First-principles data

ZnSnCl6 (space group R-3), on the lattice of CdSnCl6 / r²SCAN (remark: without LO-TO splitting) / highest zone-center phonon 298 cm-1
TiSnO₄ (space group I4̄m2) / CAM-B3LYP / computed band gap 7.0 eV
YCr2Ga2C (space group P4/mmm) / HSE06 / elastic constant C13 52.46 GPa / elastic constant C33 192.5 GPa / elastic constant C44 83.55 GPa / largest spin moment on one atom 2.196 μB / Poisson's ratio (Hill average) 0.191 / longitudinal speed of sound in a polycrystal 6.317 km/s
CsTlGeCl5Br (space group Imm2) / GGA-PBEsol / formation energy -1.2 eV/atom
HfCuAl (space group P4/nmm) / AM05 / formation energy -0.2 eV/atom
CsNaLiTaS4 (space group I-4) / PET-MAD-S 1.6 (machine-learned potential) / volume 28 Å³/atom
HfZr₃W₄N₄ (space group I4mm) / LDA / density of states within about 0.4 eV of the Fermi level 0.434 states/eV per atom
MgVI₄ (space group R3̄m), +1.2% axial strain in the [112̄0] direction / r²SCAN+D3(BJ) / computed band gap 2.1 eV